ωB97M-V//ωB97X-D3(BJ) gives gaseous TiEtCl (name: chloro(ethyl)titanium) a multiplicity of the electronic ground state of 3. ωB97M-V//ωB97X-D3(BJ) predicts that gaseous Ni(MeCp)(allyl)⁺ (rearranged, cation of: (allyl)(methylcyclopentadienyl)nickel) has a multiplicity of the electronic ground state of 2. ωB97M-V//ωB97X-D3(BJ) gives gaseous TiH2⁻ (anion of: titanium dihydride) (remark: a ground state's spin is unsure) a multiplicity of the electronic ground state of 4. ωB97M-V//PBE0-D3(BJ) predicts that gaseous Cr(thd)3 (thd: 2,2,6,6-tetramethyl-3,5-heptanedionato) has a ground-state spin multiplicity (2S+1) of 4.